At the MS2 level, TiW4 in Fmmm (+1.6% biaxial strain in the (001) plane) shows a density of states N(E) averaged over approximately EF ± 0.2 eV of 0.676 states/eV per atom.
According to DFT-LDA, WVS3Te in P3m1, No. 156 has a density of states N(E) averaged over approximately EF ± 0.2 eV of 0.570 states/eV per atom, a largest on-site spin moment of 0.001 μB and a DOS spin polarization near EF of -29.14 %.
According to vdW-DF2, the lanthanum nickel oxide La2NiO4 in I4/mmm, No. 139 has a density of states N(E) averaged over approximately EF ± 0.2 eV of 0.293 states/eV per atom, a DOS spin polarization near EF of -48.93 % and a largest on-site spin moment of 0.872 μB. Measurements on La2NiO4 (phase not stated) find an ordered moment of 1.68 μB (for Ni, neutron diffraction).
At the rSCAN level, the zirconium vanadium ruthenium silicide Zr2VRu3Si3 in Amm2, No. 38 shows a density of states N(E) averaged over approximately EF ± 0.2 eV of 0.493 states/eV per atom, a DOS spin polarization near EF of 31.23 % and a largest on-site spin moment of 1.551 μB.
According to optB88-vdW, the tin titanium telluride SnTiTe4 in P-3m1, No. 164 has a density of states N(E) averaged over approximately EF ± 0.2 eV of 0.536 states/eV per atom.
At the GGA-PBE level, the chromium aluminum boride CrAlB3 in Cm, No. 8 (under biaxial strain of -3% in the (001) plane) (remark: doubtful) shows a density of states N(E) averaged over approximately EF ± 0.2 eV of 0.175 states/eV per atom.
At the GGA-PBE level, ordered NiSe0.5S0.5 in P-6m2, No. 187 ([1-100] axis strained by +3%, remaining dimensions unchanged) shows a density of states N(E) averaged over approximately EF ± 0.2 eV of 0.692 states/eV per atom, a Fermi velocity averaged over the Fermi surface of 3.454 10⁵ m/s, an energy relative to the unstrained structure of 6.018 meV per atom and a longitudinal stress in uniaxial tension (+) or compression (−) of 4.173 GPa.
According to GGA-PBE, ordered Ta0.5Nb0.5Co3 in P-6m2, No. 187 (+2.4% uniaxial deformation along [0001]) has a density of states N(E) averaged over approximately EF ± 0.2 eV of 0.926 states/eV per atom.
At the GGA-PBEsol level, HfZr3C2N2 in Pmm2, No. 25 (cell parameters taken from HfTi3C2N2) shows a density of states N(E) averaged over approximately EF ± 0.2 eV of 0.174 states/eV per atom.
At the LAK level, Ru2Ir intermetallic in P-3m1, No. 164 shows a density of states N(E) averaged over approximately EF ± 0.2 eV of 0.920 states/eV per atom and a Fermi velocity averaged over the Fermi surface of 6.113 10⁵ m/s.
At the revPBE level, MnNBr in Cmmm, No. 65 (at a pressure of 6 GPa) shows a density of states N(E) averaged over approximately EF ± 0.2 eV of 0.427 states/eV per atom, a DOS spin polarization near EF of 60.01 % and a largest on-site spin moment of 3.316 μB.
According to WC, GePb7 in P-43m has a density of states N(E) averaged over approximately EF ± 0.2 eV of 0.284 states/eV per atom.